Formula, Case, Theory, Remark, log10 of the rate constant (s⁻¹) from the adsorbed state at 150 °C, log10 of the rate constant (s⁻¹) from the adsorbed state at 250 °C, log10 of the rate constant (s⁻¹) from the adsorbed state at 350 °C
CuCl(110) facet, "ligand transfer Cl* + Zn(C2H5)2 → C2H5* + ZnCl(C2H5), which hands C2H5 to a top Cu atom (originally bonded to 3 Cl), 1.60 nm² cell", transition-state theory on r2SCAN+rVV10, "this method missed its lab check on barriers; the products lie above the transition state; the saddle may be that of another motion; the whole slab distorted, so it may not be the real surface", 5.7, 7.1, 8.0